Simulation summary

- Ti2NbZnN (P4/mmm, #123): r²SCAN 2p orbital population per N atom (occupied states) 4.1, occupied N 2p band centre relative to EF -5.81 eV
- Sc2HfN3 (P-3m1, #164): r²SCAN 3d orbital population per Sc atom (occupied states) 1.5, occupied Sc 3d band centre relative to EF -4.07 eV, 5d orbital population per Hf atom (occupied states) 2.2, occupied Hf 5d band centre relative to EF -4.90 eV, 2p orbital population per N atom (occupied states) 4.2, occupied N 2p band centre relative to EF -4.64 eV
- Zn3CrN4 (Pmn21, #31): r²SCAN 3d orbital population per Zn atom (occupied states) 9.9, normalized first moment of the occupied Zn 3d projected density of states about the VBM -5.85 eV, 3d orbital population per Cr atom (occupied states) 4.2, normalized first moment of the occupied Cr 3d projected density of states about the VBM -3.68 eV, 2p orbital population per N atom (occupied states) 4.4, normalized first moment of the occupied N 2p projected density of states about the VBM -3.15 eV
- Mn3GaN (Pm-3m, #221): r²SCAN 2p orbital population per N atom (occupied states) 4.4, occupied N 2p band centre relative to EF -6.14 eV
- LiAgV2O4F4 (P2/c, #13): r²SCAN 2p orbital population per F atom (occupied states) 5.6, normalized first moment of the occupied F 2p projected density of states about the VBM -3.90 eV
- BaIr2Ga2B (P4/mmm, #123): r²SCAN 4p orbital population per Ga atom (occupied states) 2.3, occupied Ga 4p band centre relative to EF -3.60 eV, 2p orbital population per B atom (occupied states) 2.4, occupied B 2p band centre relative to EF -5.41 eV
- Ca2PuTiN4 (P2/m): r²SCAN 6d orbital population per Pu atom (occupied states) 1.7, occupied Pu 6d band centre relative to EF -3.74 eV, 5f orbital population per Pu atom (occupied states) 5.0, occupied Pu 5f band centre relative to EF -1.35 eV, 3d orbital population per Ti atom (occupied states) 2.2, occupied Ti 3d band centre relative to EF -3.23 eV
- K2NaGaBr4 (P2/m, #10): r²SCAN+rVV10 3p orbital population per K atom (occupied states) 6.0, normalized first moment of the occupied K 3p projected density of states about the VBM -12.77 eV, 4s orbital population per Ga atom (occupied states) 1.9, normalized first moment of the occupied Ga 4s projected density of states about the VBM -2.78 eV, 4p orbital population per Ga atom (occupied states) 0.9, 4p orbital population per Br atom (occupied states) 5.6
- CrFe7Al4 (P-3m1, #164): r²SCAN 3d orbital population per Cr atom (occupied states) 5.2, occupied Cr 3d band centre relative to EF -1.94 eV, 3d orbital population per Fe atom (occupied states) 6.8, occupied Fe 3d band centre relative to EF -2.49 eV, 3p orbital population per Al atom (occupied states) 2.6, occupied Al 3p band centre relative to EF -3.84 eV
- Bi4Co6O19 (R3, #146): r²SCAN+U 2p orbital population per O atom (occupied states) 4.9, occupied O 2p band centre relative to EF -3.12 eV
- PrCo2As2 (I4/mmm, #139): r²SCAN 5d orbital population per Pr atom (occupied states) 2.4, occupied Pr 5d band centre relative to EF -2.95 eV, 3d orbital population per Co atom (occupied states) 8.0, occupied Co 3d band centre relative to EF -2.02 eV, 4s orbital population per As atom (occupied states) 1.6, occupied As 4s band centre relative to EF -12.20 eV
- Y4SiAs2S (P2/m, #10): r²SCAN 4d orbital population per Y atom (occupied states) 2.0, 3p orbital population per Si atom (occupied states) 3.2, occupied Si 3p band centre relative to EF -1.31 eV, 4s orbital population per As atom (occupied states) 1.5, occupied As 4s band centre relative to EF -10.58 eV, 4p orbital population per As atom (occupied states) 4.0
- La2RhAl3 (R-3m, #166): r²SCAN 5d orbital population per La atom (occupied states) 2.4, occupied La 5d band centre relative to EF -2.20 eV, 4f orbital population per La atom (occupied states) 0.2, occupied La 4f band centre relative to EF -1.43 eV, 4d orbital population per Rh atom (occupied states) 8.4, occupied Rh 4d band centre relative to EF -2.27 eV
- CsBaZnF6 (Imma): r²SCAN 5p orbital population per Cs atom (occupied states) 6.0, normalized first moment of the occupied Cs 5p projected density of states about the VBM -4.55 eV, 5p orbital population per Ba atom (occupied states) 5.9, normalized first moment of the occupied Ba 5p projected density of states about the VBM -8.63 eV, 3d orbital population per Zn atom (occupied states) 9.6, normalized first moment of the occupied Zn 3d projected density of states about the VBM -4.74 eV
- SrMg2Pt4Ge4 (I-42m): r²SCAN 5d orbital population per Pt atom (occupied states) 9.1, occupied Pt 5d band centre relative to EF -4.21 eV, 4s orbital population per Ge atom (occupied states) 1.6, occupied Ge 4s band centre relative to EF -9.19 eV, 4p orbital population per Ge atom (occupied states) 3.1, occupied Ge 4p band centre relative to EF -3.77 eV
- Ce2PmSm3N6 (C2/m, #12): r²SCAN 5d orbital population per Ce atom (occupied states) 1.7, occupied Ce 5d band centre relative to EF -2.96 eV, 4f orbital population per Ce atom (occupied states) 1.0, occupied Ce 4f band centre relative to EF -1.14 eV, 5d orbital population per Pm atom (occupied states) 1.5, occupied Pm 5d band centre relative to EF -2.80 eV
- Ag2TiF6 (P42/mnm, #136): r²SCAN 4d orbital population per Ag atom (occupied states) 9.9, normalized first moment of the occupied Ag 4d projected density of states about the VBM -0.69 eV, 3d orbital population per Ti atom (occupied states) 1.7, normalized first moment of the occupied Ti 3d projected density of states about the VBM -5.28 eV, 2p orbital population per F atom (occupied states) 5.6, normalized first moment of the occupied F 2p projected density of states about the VBM -4.19 eV
- C34H30N2NiO12 (P-1, #2): r²SCAN+rVV10 2p orbital population per C atom (occupied states) 2.7, normalized first moment of the occupied C 2p projected density of states about the VBM -5.21 eV, 2p orbital population per O atom (occupied states) 4.8, normalized first moment of the occupied O 2p projected density of states about the VBM -4.36 eV
- Pd12Cu3Sn (P4/mmm, #123): r²SCAN 5p orbital population per Sn atom (occupied states) 2.4, occupied Sn 5p band centre relative to EF -4.34 eV
- Ti6CBr12 (P-1, #2): r²SCAN+U+rVV10 3d orbital population per Ti atom (occupied states) 2.6, normalized first moment of the occupied Ti 3d projected density of states about the VBM -2.27 eV, 2p orbital population per C atom (occupied states) 3.5, normalized first moment of the occupied C 2p projected density of states about the VBM -3.21 eV, 4p orbital population per Br atom (occupied states) 5.4, normalized first moment of the occupied Br 4p projected density of states about the VBM -3.50 eV
- La5Sb2NSe (P4/mmm, #123): r²SCAN+rVV10 5d orbital population per La atom (occupied states) 2.0, occupied La 5d band centre relative to EF -2.26 eV, 4f orbital population per La atom (occupied states) 0.2, occupied La 4f band centre relative to EF -2.07 eV, 5s orbital population per Sb atom (occupied states) 1.5, occupied Sb 5s band centre relative to EF -9.41 eV
- Pd2AgBi2 (Immm, #71): r²SCAN 6p orbital population per Bi atom (occupied states) 3.1, occupied Bi 6p band centre relative to EF -3.30 eV
- Sc5HfRh4 (P4/mmm, #123): r²SCAN 3d orbital population per Sc atom (occupied states) 1.8, occupied Sc 3d band centre relative to EF -2.37 eV, 5d orbital population per Hf atom (occupied states) 3.2, occupied Hf 5d band centre relative to EF -1.03 eV, 4d orbital population per Rh atom (occupied states) 8.4, occupied Rh 4d band centre relative to EF -2.91 eV
- NiPdGe (P4/nmm): r²SCAN 3d orbital population per Ni atom (occupied states) 8.9, occupied Ni 3d band centre relative to EF -2.41 eV, 4d orbital population per Pd atom (occupied states) 9.3, occupied Pd 4d band centre relative to EF -3.81 eV, 4s orbital population per Ge atom (occupied states) 1.5, occupied Ge 4s band centre relative to EF -9.99 eV